First-principles data

Calculations on a surface O atom (bonded to 3 La, and to Hf of the adsorbate; 0.4 Å above the adsorbate-free surface's top heavy atom) beside intact adsorbed HfCl4 on bare hexagonal La2O3(0001) (coverage 0.83 per nm²) with r²SCAN+rVV10 yield a min. O-La bond distance of 2.52 Å, a d_max(O–La) of 2.68 Å and an O(surface)-Hf(adsorbate) bond distance of 1.89 Å.